crystal & symmetry & system & functional & remark & result & measured \\
\hline
CeOs4P12 & Im-3 & Ge substituting for P, 1 in 24 & LDA & - & lattice parameter a 8.053 Å; average distance from the impurity site to the 4 nearest atoms 2.413 Å; atomic volume change ΔΩ/Ω0 0.673 % & - \\
Fe3Si & Fm-3m & (110) surface, 7.9 Å film & PBE & - & DOS near EF (about ±0.2 eV) 0.929 states/eV per atom; spin polarisation of the electronic states near the Fermi level -33.95 %; maximum spin magnetic moment on a single atom 2.610 Bohr magnetons & - \\
rock-salt NaCl & Fm-3m & (110) surface, 18.1 Å film & PBE+rVV10L & doubtful: it includes the strain energy of another functional's geometry & surface formation energy 0.41 J m-2 & NaCl (Fm-3m): surface energy 0.3 J/m² (in air, splitting) \\
Ti3CN2 & I4/mmm & (001)-oriented surface, 19.1 Å film & r²SCAN & - & surface formation energy 1.28 J m-2 & - \\
SnCu2Au & Ama2 & - & PBE & - & lattice parameter a 4.443 Å; unit-cell edge length b 10.51 Å; cell parameter along the c axis 5.703 Å; mass density 11.04 g/cm³; nearest-neighbor distance averaged over all atoms 2.658 Å; smallest interatomic separation 2.601 Å & - \\
SnGeO4 & Pmn21 & substitutional indium impurity at the tin site, 1 in 4 & LDA & doubtful & total magnetic moment per cell 0.115 Bohr magnetons; maximum spin magnetic moment on a single atom 0.028 Bohr magnetons & - \\
gallium metaphosphate & Cc & - & PBE & - & average distance from Ga to its 6 nearest neighbors 1.983 Å & - \\
Zn2Cd3Se4Te & Cm & (010)-oriented surface, 6.5 Å film & PBE & - & surface formation energy 0.28 J m-2 & - \\
ditantalum silicide & I4/mcm & - & PBE & - & DOS near EF (about ±0.2 eV) 0.562 states/eV per atom & - \\
SnSi3 & Fmm2 & - & PBE & - & average volume per atom 25.3 Å^3/atom & - \\
GaAl2As3 & Imm2 & (010)-oriented surface, 12.2 Å film & PBE & - & surface formation energy 0.73 J m-2 & - \\
1T-hafnium(IV) selenide & P-3m1 & nanosheet, 1 layer & PBE+D3(BJ) & - & CBM effective mass 0.31 m₀ & - \\
titanium monosulphide & - & thin film exposing the (11-20) face, about 11 Å thick, with Se for the outermost S & PBEsol & - & WF 3.79 eV & - \\
BAl3P2As2 & P3m1 & - & TPSS & - & calculated maximum gap around the Fermi energy 0.779 eV; calculated energy separation between the highest filled and lowest empty states 0.779 eV & - \\
AuNi2Ir & Pmmm & - & PET-OMat-S (machine-learned potential) & without LO-TO splitting & highest Γ-point phonon frequency 228 1/cm & - \\
ZrHfCo4Si2Ge2 & Amm2 & - & PBE & - & average volume per atom 14.2 Å^3/atom & - \\